First-principles data

At the ωB97X-D3(BJ) level, gaseous CoCp(CO)(SMe2)⁻ (doublet, in loosely held pieces, anion of: carbonyl(cyclopentadienyl)(dimethyl sulfide)cobalt) shows a net Hirshfeld charge on the Co atom of -0.07 e and a spin population (Hirshfeld) of the cobalt atom of 1.31.